DFT results

| Formula | Symmetry | Case | Functional | Remark | Arrhenius barrier E_act for F diffusion at a vacancy fraction of 2% on F sites, by MD with a universal ML force field [eV] |
|---|---|---|---|---|---|
| CaThF6 | Cmmm | element: F, temperature: 800, vacancies: 2 | PET-MAD, by classical dynamics | the mean slope of a curved Arrhenius plot | 0.28 |